Computed values

Crystal  Space group  Case  Method  Remark  Result
TaMo2C3  P-6m2  +1.6% uniaxial strain along [0001], other dimensions held  PET-OMat-S (machine-learned potential)  -  total energy per atom referenced to zero strain 6.042 meV per atom; longitudinal stress in uniaxial tension (+) or compression (−) 10.98 GPa
tetragonal O6 Pb1 Sn1 Ti2  P4/mmm, No. 123  -  MACE-MPA-0 (machine-learned potential)  -  C44 87.91 GPa; ν_VRH 0.295; polycrystalline P-wave velocity 6.545 km s⁻¹; S-wave velocity of the polycrystalline material 3.531 km s⁻¹; elastic-constant Debye temperature TD 506.6 K
orthorhombic Ir3 Ni1 Si8  Pmmm, No. 47  -  MACE-MPA-0 (machine-learned potential)  -  Voigt–Reuss–Hill shear modulus 34.91 GPa; Young's modulus E in the Hill approximation 98.30 GPa; ν_VRH 0.408; polycrystalline P-wave velocity 5.337 km s⁻¹; S-wave velocity of the polycrystalline material 2.104 km s⁻¹; elastic-constant Debye temperature TD 287.3 K
tetragonal ordered PbZr0.5Ti0.5O3  P4mm, No. 99  -3.6% (100) biaxial strain  DFT (PBE)  doubtful  effective mass of electrons 0.87 m_e
γ-Zn3P2O8  P21/c  -  DFT (PBEsol)  -  direction-averaged hole mass mh (harmonic mean) 2.041 m_e
B2 MgAg  -  +3% biaxial strain in (001), no Poisson relaxation  PET-OMAD-S (machine-learned potential)  -  lowest optical phonon frequency at Γ (imaginary shown as negative) 184.7 1/cm
GaAlN2  P3m1  +0.8% biaxial strain in the (0001) plane  GLLB-SC  -  effective mass of electrons 0.26 m_e
orthorhombic ordered In0.25Ga0.75P0.75Sb0.25  Pmm2, No. 25  -1.2% strain applied along the [100] axis  PET-OMat-S (machine-learned potential)  -  total energy per atom referenced to zero strain 0.834 meV per atom; longitudinal stress in uniaxial tension (+) or compression (−) -0.890 GPa
rhombohedral ordered CuIn0.5Al0.5O2  R-3m, No. 166  +3% strain applied along the [0001] axis  DFT (PBEsol)  doubtful  longitudinal stress in uniaxial tension (+) or compression (−) 10.93 GPa
monoclinic B2 Co1 Fe1  P21/m, No. 11  -  PET-OMat-S (machine-learned potential)  -  Voigt–Reuss–Hill shear modulus 144.3 GPa; Young's modulus E in the Hill approximation 369.3 GPa
MnCdO4  Imma  at 9 GPa  WC  -  density of states N(E) averaged over approximately EF ± 0.4 eV 0.133 states/eV per atom; electron spin polarization in an energy window around EF -11.72 %; maximum local spin moment 2.561 μB
trigonal ordered Ga0.5Al0.5P  P3m1, No. 156  +0.8% strain applied along the [0001] axis  BLYP  -  direction-averaged hole mass mh (harmonic mean) 0.270 m_e